Crystal, System, Functional, Defect formation energy [eV]
delafossite CuCoO2, "neutral oxygen vacancy (V_{O}), O-rich conditions", DFT (r2SCAN), 4.17